First-principles data

non-crystalline InGaZnO<sub>4</sub>, In atom (bonded to 6 O at 2.13 to 2.52 Å), pristine structure from quench run 1 by r2SCAN with semicore states (remark: such values missed their lab check, which had only other elements; a learned potential made the glass) → ¹¹⁵In quadrupolar coupling constant C_Q 191 MHz